| Formula | Symmetry | Theory | Remark | Maximum atomic magnetic moment μ_max [Bohr magnetons] | Saturation magnetic polarisation Js [T] | Ferromagnetic stabilization energy relative to the lowest competing magnetic order [meV per magnetic atom] |
|---|---|---|---|---|---|---|
| Cr2LiMgO7 | P1 | r²SCAN+U | the magnetic order is undecided | 0.79 | 0.09 | 0.2 |
| F6NaV2 | P4/nbm | r2SCAN | - | 1.86 | 0.49 | 1 |